Crystal & Case & Method & Remark & Result \\
\hline
a regular Si-O bond near the interface of SiO2 on Si0.5Ge0.5(001) strained to Si & 0.8 Å into the amorphous SiO2 from interface 1, total charge 0, reaction: Si-O + H2 → Si-H + H-O & HISS + transition-state theory with a kT/h prefactor & one path at one site in one model; not checked against measurements & log10 of the zero-point-energy-corrected forward reaction frequency in Hz (s⁻¹) at 125 °C -28.6; log10 of the zero-point-energy-corrected forward reaction frequency in Hz (s⁻¹) at 400 °C -11.4; log10 k$_r$ (s⁻¹, ZPE-corrected, T = 125 °C) 4.2; log10 k$_r$ (s⁻¹, ZPE-corrected, T = 400 °C) 8.0 \\
Si₂Ge≡Ge• centre near the SiO$_2$/relaxed Si$_{0.75}$Ge$_{0.25}$(001) interface & 0.9 Å into the Si0.75Ge0.25 from interface 1, total charge 0, reaction: Ge-H → bare Ge + H in a nearby bond & HSE06 + transition-state theory with a kT/h prefactor & one path at one site in one model; more than one step, with one saddle converged; this method missed its lab check & log10 of the zero-point-energy-corrected forward reaction frequency in Hz (s⁻¹) at 125 °C -14.6; log10 of the zero-point-energy-corrected forward reaction frequency in Hz (s⁻¹) at 400 °C -3.1 \\
regular Si-O bond near the a-Al$_2$O$_3$/a-SiO$_2$ interface & 0.4 Å into the amorphous Al2O3 from interface 1, total charge 0, reaction: Si-O + HF → Si-F + H-O & r2SCAN + transition-state theory with a kT/h prefactor & one path at one site in one model; an end point may not be fully relaxed; not checked against measurements & log10 of the zero-point-energy-corrected forward reaction frequency in Hz (s⁻¹) at 125 °C -12.0; log10 of the zero-point-energy-corrected forward reaction frequency in Hz (s⁻¹) at 400 °C -1.6; log10 k$_r$ (s⁻¹, ZPE-corrected, T = 125 °C) 2.8; log10 k$_r$ (s⁻¹, ZPE-corrected, T = 400 °C) 7.2 \\
unsaturated bond on a Si atom bonded to three C atoms, close to the interface of SiO$_2$ on 4H-SiC(1$\bar{1}$00) & 0.2 Å into the 4H-SiC from interface 1, total charge 0, reaction: Si• + H2O → Si-OH + H & LC-ωPBE + transition-state theory with a kT/h prefactor & one path at one site in one model; not checked against measurements & log10 of the zero-point-energy-corrected forward reaction frequency in Hz (s⁻¹) at 125 °C -2.5; log10 of the zero-point-energy-corrected forward reaction frequency in Hz (s⁻¹) at 400 °C 4.0 \\
a Si dangling bond (backed by two O and one Si) near the interface of SiO2 on Si(111) & 1.4 Å into the amorphous SiO2 from interface 1, total charge 0, reaction: Si-H + H′2 → Si-H′ + HH′ & r2SCAN + transition-state theory with a kT/h prefactor & one path at one site in one model; the same calculation in HSE06 missed its lab check & log10 of the zero-point-energy-corrected forward reaction frequency in Hz (s⁻¹) at 125 °C -12.5; log10 of the zero-point-energy-corrected forward reaction frequency in Hz (s⁻¹) at 400 °C -1.9; log10 k$_r$ (s⁻¹, ZPE-corrected, T = 125 °C) -12.4; log10 k$_r$ (s⁻¹, ZPE-corrected, T = 400 °C) -1.8 \\
regular Si-N bond near the interface of Si$_3$N$_4$ on Si(001) & 1.7 Å into the amorphous Si3N4 from interface 2, total charge 0, reaction: among the atoms of Si-N + H2, a step that breaks H-H and forms Si-H and N-H & r2SCAN+rVV10 + transition-state theory with a kT/h prefactor & one path at one site in one model; a more direct path may be much lower; not checked against measurements & log10 of the zero-point-energy-corrected forward reaction frequency in Hz (s⁻¹) at 125 °C -18.1; log10 of the zero-point-energy-corrected forward reaction frequency in Hz (s⁻¹) at 400 °C -5.2; log10 k$_r$ (s⁻¹, ZPE-corrected, T = 125 °C) -0.3; log10 k$_r$ (s⁻¹, ZPE-corrected, T = 400 °C) 5.3 \\
intact Ga–O bond near the interface of amorphous SiO$_2$ on a β-Ga$_2$O$_3$($\bar{2}$01) substrate & 0.0 Å into the β-Ga2O3 from interface 1, total charge 0, reaction: Ga-O + H2O → Ga-OH + H-O & RPBE + transition-state theory with a kT/h prefactor & one path at one site in one model; the bonds that change differ from those named; not checked against measurements & log10 of the zero-point-energy-corrected forward reaction frequency in Hz (s⁻¹) at 125 °C 3.9; log10 of the zero-point-energy-corrected forward reaction frequency in Hz (s⁻¹) at 400 °C 7.8; log10 k$_r$ (s⁻¹, ZPE-corrected, T = 125 °C) 1.3; log10 k$_r$ (s⁻¹, ZPE-corrected, T = 400 °C) 6.3 \\
near-interface Si dangling bond backed by three Si, HfSiO$_4$ on Si(001) & 0.6 Å into the Si from interface 1, the upper (001) face of Si against HfSiO4, total charge 0, reaction: Si-H + HF → Si-F + H2 & RPBE + transition-state theory with a kT/h prefactor & one path at one site in one model; not checked against measurements & log10 of the zero-point-energy-corrected forward reaction frequency in Hz (s⁻¹) at 125 °C 0.2; log10 of the zero-point-energy-corrected forward reaction frequency in Hz (s⁻¹) at 400 °C 5.6; log10 k$_r$ (s⁻¹, ZPE-corrected, T = 125 °C) -4.9; log10 k$_r$ (s⁻¹, ZPE-corrected, T = 400 °C) 2.6 \\
O vacancy near the interface of SiO$_2$ on polar GaN surfaces & 1.8 Å into the amorphous SiO2 from interface 2, the N face, (000-1), of GaN against SiO2, total charge +1, reaction: H in the O vacancy → the vacancy + H on a nearby anion & HISS + transition-state theory with a kT/h prefactor & one path at one site in one model; not checked against measurements & log10 of the zero-point-energy-corrected forward reaction frequency in Hz (s⁻¹) at 125 °C -6.0; log10 of the zero-point-energy-corrected forward reaction frequency in Hz (s⁻¹) at 400 °C 2.0; log10 k$_r$ (s⁻¹, ZPE-corrected, T = 125 °C) 1.3; log10 k$_r$ (s⁻¹, ZPE-corrected, T = 400 °C) 6.3 \\
a Si dangling bond (backed by three Si) near the interface of HfO2 on Si(001) & 0.6 Å into the Si from interface 1, the upper (001) face of Si against HfO2, total charge 0, reaction: Si-F + H2O → Si-OH + HF & HSE06 + transition-state theory with a kT/h prefactor & one path at one site in one model; the bonds that change differ from those named; an end point may not be fully relaxed; more than one step, with one saddle converged; not checked against measurements & log10 of the zero-point-energy-corrected forward reaction frequency in Hz (s⁻¹) at 125 °C 1.8; log10 of the zero-point-energy-corrected forward reaction frequency in Hz (s⁻¹) at 400 °C 6.6 \\
germanium dangling bond with three oxygen neighbors close to the interface of nitrided GeO$_2$ with Ge(001) & 5.1 Å into the amorphous GeO2 from interface 1, total charge 0, reaction: Ge• + HF → Ge-F + H & LC-ωPBE + transition-state theory with a kT/h prefactor & one path at one site in one model; the released atom ends up bonded, not free; an end point may not be fully relaxed; more than one step, with one saddle converged; not checked against measurements & log10 of the zero-point-energy-corrected forward reaction frequency in Hz (s⁻¹) at 125 °C -6.5; log10 of the zero-point-energy-corrected forward reaction frequency in Hz (s⁻¹) at 400 °C 1.7 \\
regular Si-O bond near the interface of SiO2 on relaxed Si0.25Ge0.75(001) & 0.4 Å into the Si0.25Ge0.75 from interface 1, total charge 0, reaction: Si-O + H2 → Si-H + H-O & RPBE + transition-state theory with a kT/h prefactor & one path at one site in one model; not checked against measurements & log10 of the zero-point-energy-corrected forward reaction frequency in Hz (s⁻¹) at 125 °C -12.6; log10 of the zero-point-energy-corrected forward reaction frequency in Hz (s⁻¹) at 400 °C -2.0 \\
near-interface Si dangling bond with three N back-bonds at Si$_3$N$_4$ on both polar faces of Al$_{0.25}$Ga$_{0.75}$N & 1.0 Å into the amorphous Si3N4 from interface 2, the N face, (000-1), of Al0.25Ga0.75N against Si3N4, total charge 0, reaction: Si-H + NH3 → Si-NH2 + H2 & r2SCAN + transition-state theory with a kT/h prefactor & one path at one site in one model; not checked against measurements & log10 of the zero-point-energy-corrected forward reaction frequency in Hz (s⁻¹) at 125 °C -9.9; log10 of the zero-point-energy-corrected forward reaction frequency in Hz (s⁻¹) at 400 °C -0.3; log10 k$_r$ (s⁻¹, ZPE-corrected, T = 125 °C) -2.2; log10 k$_r$ (s⁻¹, ZPE-corrected, T = 400 °C) 4.2 \\
Si dangling bond with two N and one O back bonds near the Si(001)/Si$_4$O$_5$N$_2$ interface & 1.9 Å into the amorphous Si4O5N2 from interface 1, total charge 0, reaction: Si-Cl + H2O → Si-OH + HCl & RPBE + transition-state theory with a kT/h prefactor & one path at one site in one model; more than one step, with one saddle converged; not checked against measurements & log10 of the zero-point-energy-corrected forward reaction frequency in Hz (s⁻¹) at 125 °C -9.7; log10 of the zero-point-energy-corrected forward reaction frequency in Hz (s⁻¹) at 400 °C -0.2; log10 k$_r$ (s⁻¹, ZPE-corrected, T = 125 °C) -13.3; log10 k$_r$ (s⁻¹, ZPE-corrected, T = 400 °C) -2.4 \\
near-interface Ge dangling bond backed by three Ge, HfO$_2$ on Ge(001) & 0.6 Å into the Ge from interface 1, the upper (001) face of Ge against HfO2, total charge 0, reaction: Ge-H → H in one of that atom's back bonds & HISS + transition-state theory with a kT/h prefactor & one path at one site in one model; the bonds that change differ from those named; the reactants have a lower arrangement; not checked against measurements & log10 of the zero-point-energy-corrected forward reaction frequency in Hz (s⁻¹) at 125 °C 7.2; log10 of the zero-point-energy-corrected forward reaction frequency in Hz (s⁻¹) at 400 °C 9.8 \\
an O dangling bond (backed by one Al) near the interface of amorphous Al2O3 on monolayer WSe2 & 1.1 Å into the amorphous Al2O3 from interface 2, total charge 0, reaction: O-H → bare O + H on a nearby anion & HSE06+D3(BJ) + transition-state theory with a kT/h prefactor & one path at one site in one model; not checked against measurements & log10 of the zero-point-energy-corrected forward reaction frequency in Hz (s⁻¹) at 125 °C 1.5; log10 of the zero-point-energy-corrected forward reaction frequency in Hz (s⁻¹) at 400 °C 6.4 \\
V_O near the interface of orthorhombic Hf$_{0.5}$Zr$_{0.5}$O$_2$ with its (100) face on amorphous SiO$_2$ & 1.8 Å into the amorphous SiO2 from interface 1, total charge 0, reaction: Si-Si + HF → Si-F + H-Si & HISS + transition-state theory with a kT/h prefactor & one path at one site in one model; an end point may not be fully relaxed; may include a change elsewhere in the stack; not checked against measurements & log10 of the zero-point-energy-corrected forward reaction frequency in Hz (s⁻¹) at 125 °C -8.4; log10 of the zero-point-energy-corrected forward reaction frequency in Hz (s⁻¹) at 400 °C 0.5 \\
regular Si-O bond near the a-HfO$_2$/a-SiO$_2$ interface & 1.3 Å into the amorphous SiO2 from interface 1, total charge 0, reaction: among the atoms of Si-O + HCl, a step that breaks Cl-H and forms O-H and Si-Cl & RPBE + transition-state theory with a kT/h prefactor & one path at one site in one model; a more direct path may be much lower; more than one step, with one saddle converged; not checked against measurements & log10 of the zero-point-energy-corrected forward reaction frequency in Hz (s⁻¹) at 125 °C -20.6; log10 of the zero-point-energy-corrected forward reaction frequency in Hz (s⁻¹) at 400 °C -6.7 \\
near-interface N vacancy in HfO$_2$/GaN(0001) & 0.9 Å into the GaN from interface 2, the N face, (000-1), of GaN against HfO2, total charge +2, reaction: H in the N vacancy → the vacancy + H on a nearby anion & HSE06 + transition-state theory with a kT/h prefactor & one path at one site in one model; not checked against measurements & log10 of the zero-point-energy-corrected forward reaction frequency in Hz (s⁻¹) at 125 °C -12.3; log10 of the zero-point-energy-corrected forward reaction frequency in Hz (s⁻¹) at 400 °C -1.8 \\
O vacancy near the a-SiO$_2$/monolayer-MoS$_2$ interface & 8.0 Å into the amorphous SiO2 from interface 1, total charge 0, reaction: Si-Si + H2 → Si-H + H-Si & r2SCAN+rVV10 + transition-state theory with a kT/h prefactor & one path at one site in one model; may include a change elsewhere in the stack; not checked against measurements & log10 of the zero-point-energy-corrected forward reaction frequency in Hz (s⁻¹) at 125 °C -14.1; log10 of the zero-point-energy-corrected forward reaction frequency in Hz (s⁻¹) at 400 °C -2.8; log10 k$_r$ (s⁻¹, ZPE-corrected, T = 125 °C) -24.2; log10 k$_r$ (s⁻¹, ZPE-corrected, T = 400 °C) -8.8 \\
a Si dangling bond (backed by two Si and one O) near the interface of Al2O3 on Si(001) & 0.6 Å into the Si from interface 2, the lower (001) face of Si against Al2O3, total charge 0, reaction: Si-F + H2O → Si-OH + HF & HSE06 + transition-state theory with a kT/h prefactor & one path at one site in one model; an end point may not be fully relaxed; not checked against measurements & log10 of the zero-point-energy-corrected forward reaction frequency in Hz (s⁻¹) at 125 °C -11.5; log10 of the zero-point-energy-corrected forward reaction frequency in Hz (s⁻¹) at 400 °C -1.3 \\
near-interface O vacancy in Al$_2$SiO$_5$/GaN(0001) & 0.8 Å into the amorphous Al2SiO5 from interface 1, the Ga face, (0001), of GaN against Al2SiO5, total charge 0, reaction: the O vacancy + H2 → 2 H on its cations & r2SCAN + transition-state theory with a kT/h prefactor & one path at one site in one model; the reactants have a lower arrangement; not checked against measurements & log10 of the zero-point-energy-corrected forward reaction frequency in Hz (s⁻¹) at 125 °C 9.1; log10 of the zero-point-energy-corrected forward reaction frequency in Hz (s⁻¹) at 400 °C 10.9 \\
Si DB (back bonds: 2 Ge, 1 O) near the HfO$_2$/SiO$_2$/Si$_{0.75}$Ge$_{0.25}$(001) interface (Si$_{0.75}$Ge$_{0.25}$ pseudomorphic to Si) & 0.4 Å into the Si0.75Ge0.25 from interface 4, the lower (001) face of Si0.75Ge0.25 against SiO2, total charge +1, reaction: Si-H → H in one of that atom's back bonds & HSE06 + transition-state theory with a kT/h prefactor & one path at one site in one model; a carrier stays in the bands, so the reacting atoms have another charge; this method missed its lab check & log10 of the zero-point-energy-corrected forward reaction frequency in Hz (s⁻¹) at 125 °C -11.4; log10 of the zero-point-energy-corrected forward reaction frequency in Hz (s⁻¹) at 400 °C -1.3 \\
Si dangling bond back-bonded to one Ge, one O and one Si near the interface of HfO$_2$/SiO$_2$ on Si$_{0.5}$Ge$_{0.5}$(001) pseudomorphically strained to Si & 0.4 Å into the Si0.5Ge0.5 from interface 4, the lower (001) face of Si0.5Ge0.5 against SiO2, total charge 0, reaction: Si-H + H2O → Si-OH + H2 & r2SCAN + transition-state theory with a kT/h prefactor & one path at one site in one model; not checked against measurements & log10 of the zero-point-energy-corrected forward reaction frequency in Hz (s⁻¹) at 125 °C -15.4; log10 of the zero-point-energy-corrected forward reaction frequency in Hz (s⁻¹) at 400 °C -3.6 \\